Calculated properties

Calculations on PtSe2 [P63/mmc] with MACE-MPA-0 (machine-learned potential) (remark: doubtful: it includes the strain energy of another functional's geometry) yield a total energy relative to the octahedrally coordinated 1T polytype of 358.5 meV per atom. Calculations on CdCl2-type magnesium chloride with PBE (remark: doubtful: it includes the strain energy of another functional's geometry) yield a total energy relative to the octahedrally coordinated 1T polytype of -0.470 meV per atom. Calculations on cubic hafnium diselenide (HfSe₂) [No. 205] with LDA (remark: doubtful: it includes the strain energy of another functional's geometry) yield a total energy relative to the octahedrally coordinated 1T polytype of 294.4 meV per atom. With rev-vdW-DF2, we obtain for hexagonal chromium diselenide (CrSe₂) [No. 194] a total energy relative to the octahedrally coordinated 1T polytype of -45.45 meV per atom. With LDA, we obtain for cubic chromium ditelluride (CrTe₂) [No. 205] (remark: doubtful: it includes the strain energy of another functional's geometry) a total energy relative to the octahedrally coordinated 1T polytype of 35.75 meV per atom. Calculations on hexagonal niobium ditelluride (NbTe₂) [No. 194] with PET-OMAD-S (machine-learned potential) (remark: doubtful: it includes the strain energy of another functional's geometry) yield a total energy relative to the octahedrally coordinated 1T polytype of -20.97 meV per atom.